Calculated properties

r²SCAN+U predicts that LaMoO4 [No. 125] has a magnetic moment per atom of 0.00 μB per atom.